At the DD-PBE0 on HSE06 geometries level, Se(O) in bixbyite indium oxide (charge +1, spin 1/2, about C1 symmetry, nucleus: Se with 1 O at 2.36 Å and 4 In at 2.42 to 2.90 Å, part of the defect and with the most spin) (remark: this charge is never the stable one) shows a Voronoi atomic spin population ρ of 0.413 electrons.

According to r2SCAN on HSE06 geometries, Bi(Ga) in beta-gallium oxide (charge +1, spin 1/2, on the Ga site with 6 O at a mean 2.00 Å, about Cs symmetry, nucleus: O with 2 Ga at 1.84 Å and 1 Bi at 2.14 Å, 2.14 Å from the atom with the most spin) has an e²qQ/h for ¹⁷O of 6.74 MHz and a Voronoi atomic spin population ρ of 0.111 electrons.

At the HSE06 level, interstitial H near the interface of nitrided SiO2 on 4H-SiC(11-20) (4.9 Å into the amorphous SiO2 from interface 2, bonded to 1 O at charge +1, bonded to 1 Si at charge -1) (remark: one site in one model; a metastable level; this method missed its lab check) shows a +1/0 CTL referenced to the 4H-SiC VBM of 2.70 eV, a thermodynamic charge-transition level ε(+1/0) below the conduction-band minimum of 4H-SiC of 0.43 eV, a (+1/0) charge transition level above the a-SiO2 VBM of 5.27 eV and a (+1/0) charge transition level below the CBM of amorphous SiO2 of 2.20 eV.

At the r2SCAN on HSE06 geometries level, Ni(i) in sapphire (alumina) (charge +3, spin 1/2, about Ci symmetry, nucleus: O with 1 Ni at 1.85 Å and 4 Al at 1.92 to 2.20 Å, 1.85 Å from the atom with the most spin, mean of 2 alike) shows an e²qQ/h for ¹⁷O of -4.82 MHz and a Voronoi atomic spin population ρ of -0.007 electrons.

According to r2SCAN+rVV10//rev-vdW-DF2, IrF6(ads) → IrF5(ads) + F(ads) on Ir(211) at a F precoverage of 11.0 nm⁻² (surface cell area 1.09 nm²) (remark: the same calculation in rev-vdW-DF2 missed its lab check on clean surfaces' barriers; the barrier may be too high, as the path starts above the reactants' lowest state; the layer rearranges into a higher form than its reference, and a lower one may exist; a lower path, on which other bonds change too, may exist) has an energy of the activated complex relative to the reactant in the gas phase of -0.28 eV.

At the transition-state theory with Eckart tunneling on PW6B95-D3(BJ)//ωB97X-D3(BJ) level, the gas-phase reaction Ir(C2H4)(acac) + CH3CH2I → Ir(C2H4)(C2H5)(acac)I (acac: acetylacetonate) (remark: the same calculation in ωB97M-V missed its lab check on rates; overstated, as the saddle lies below the reactants; may be far slower at low pressure; backside and radical paths weren't searched) shows a log₁₀ of the rate coefficient in cm³ molecule⁻¹ s⁻¹ at 100 °C in the high-pressure limit of -9.8, a log₁₀ of the rate coefficient in cm³ molecule⁻¹ s⁻¹ at 200 °C in the high-pressure limit of -10.6, a log₁₀ of the rate coefficient in cm³ molecule⁻¹ s⁻¹ at 300 °C in the high-pressure limit of -11.5 and a log₁₀ of the rate coefficient in cm³ molecule⁻¹ s⁻¹ at 400 °C in the high-pressure limit of -12.1.

At the ωB97M-V/SMD//B3LYP-D4 level, Si–N bond scission by NH4⁺/HF2⁻ in water for the Si(NH2)3-N(SiH3)2 cluster model of silicon nitride (3 additional explicit water molecules, 1 M preassociated etchant, associative pathway) (remark: this method missed its lab check; the change with temperature is unreliable; probably overstates the barrier, as another protonated group would leave first; a lower path may exist; ωB97M-V's Si-N barriers are far below those from measured etch rates) shows a log₁₀(k_TST/s⁻¹) per bond (80 °C, [preassociated etchant] = 1 M) of -2.0.

At the PBEsol on HSE06 geometries level, Nb(Hf)-Zr(Hf) in monoclinic hafnium oxide (charge 0, spin 1/2, about C1 symmetry, nucleus: Hf with 7 O at 2.05 to 2.24 Å, 3.39 Å from the atom with the most spin) shows a Voronoi atomic spin population ρ of 0.011 electrons.

At the PBEsol ΔSCF on HSE06 geometries level, an O atom (bonded to 3 Si at 1.76 to 1.88 Å; 2.6 Å from the defect's centre; 1.6 Å into the Si0.75Ge0.25 from the interface) at interstitial H (charge +1; 0.4 Å into the amorphous SiO2 from the interface) in a stack of film of SiO2 on (001) Si0.75Ge0.25 fully strained to Si (remark: atoms' shifts narrowly missed their lab check; one small model of the interface; the alloy is an ordered stand-in; includes a wider rearrangement of the stack; a final state kept from drawing electrons into an empty level; includes this model's interface dipole) shows a ΔEB(O 1s) referenced to the average line position inside the a-SiO2 layer without the defect of 0.34 eV, an initial-state O 1s CLS vs. the mean line of the defect-free a-SiO2 interior of 2.20 eV and a final-state term in ΔEB(O 1s), taking the interior mean of the defect-free amorphous SiO2 as zero of -1.86 eV.

At the LDA level, zinc blende BeO with Zn on 8.33% of the cation sites (stress-free, one quasi-random Be44Zn4O48 cell) (remark: not checked against measurements) shows an energy relative to the wurtzite-type (B4) structure of 7.6 meV per formula unit.

At the harmonic transition-state theory on r2SCAN+rVV10//rev-vdW-DF2 level, *ZrHF3 + *H → *ZrF3 + *H2 on ZrAl3(110) (D0₂₃, Al-terminated) (remark: the same calculation in rev-vdW-DF2 missed its lab check on barriers; the saddle is mainly another motion than the bond's breaking) shows a common logarithm of the rate constant of the forward reaction in s⁻¹ per site, at 200 °C and unit coverages of -1.3, a common logarithm of the rate constant of the forward reaction in s⁻¹ per site, at 300 °C and unit coverages of 1.6, a common logarithm of the rate constant of the forward reaction in s⁻¹ per site, at 400 °C and unit coverages of 3.6 and a common logarithm of the rate constant of the back reaction in s⁻¹ per site, at 300 °C and unit coverages of 7.8.

According to rev-vdW-DF2, the reaction MoCl* → Mo* + Cl* on Si-terminated Mo3Si(110) precovered with 5.9 Si per nm² (1.35 nm² cell) (remark: this method puts whole depositions too far uphill; the surface itself rearranges; the products may have a lower form, or attract) has an energy change of the surface reaction, each species adsorbed on its own of 0.46 eV.

At the r2SCAN+rVV10 level, α-MoO3(010) (initially bare) at a coverage of 10.8 HF/nm² (1.29 nm² surface cell) (remark: a rebuilt layer, which a real surface needn't reach; from a provisional projection; the slab may be too thin) shows a ⟨ICOHP⟩ of intact O–Mo back bonds, before modification, surface O sites taking up 1 added H of -5.20 eV and an avg. ICOHP (O–Mo back bonds, intact), after modification, surface O bound to 1 added H of -5.38 eV.

At the HSE06 (relaxed in HSE06) level, substitutional Cl on the O site in amorphous In-Zn-O (In:Zn = 1:5) (mean over sites, EF = Ec, versus ½Cl2 and ½O2) (remark: a learned potential made the glass; not checked against measurements; the sites that gave a value needn't be typical; some sites trap no further electrons; some of its traps are shallow in r2SCAN, and may ionise in a larger cell) shows a formation energy at charge -1 of 3.35 eV.

At the RPBE//rev-vdW-DF2 level, HCHO adsorbate on Ru(0001) predosed with 1.3 dmbd per square nanometre (1.59 nm² cell, dmbd: 2,3-dimethylbutadiene) (remark: the same calculation in rev-vdW-DF2 missed its lab check on clean surfaces) shows an adsorption energy, with more negative values meaning stronger binding of -0.56 eV.

According to LAK on r2SCAN geometries, Hf-doped InGaZnO4 (R3m, 4% of In sites, 4.9×10²⁰ cm⁻³) (Ga/Zn layer-ordered crystal, charge-neutral dopants repeated periodically, cell at the pristine-host r2SCAN lattice, dopant site 3m, spin-orbit omitted) (remark: the same calculation in HSE06 missed its lab check; another form is close in energy, and other methods may prefer it) has a Moss–Burstein shift from rigid-band filling of the pure host to the same electron concentration of 0.766 eV, a rigid-band conductivity effective mass of the pure host at the same free-electron density of 0.359 m₀ and an unscreened ħω_p (undoped host, rigid bands, same electron concentration) of 1.37 eV.